First-principles data

1. C4H12N2O8SeU (No. 12): r2SCAN+rVV10 mean atoms-in-molecules (AIM) charge on N -0.09 e, mean atoms-in-molecules (AIM) charge on H 0.09 e, mean atoms-in-molecules (AIM) charge on U 3.07 e, mean atoms-in-molecules (AIM) charge on C 0.24 e, mean atoms-in-molecules (AIM) charge on O -0.87 e, mean atoms-in-molecules (AIM) charge on Se 2.10 e